DFT results

## orthorhombic RuTi₂(010) surface [Cmcm, no. 63], 13.2 Å thick film
r2SCAN+SOC results
remark: doubtful: it includes the strain energy of another functional's geometry
surface energy σ: 2.56 J m-2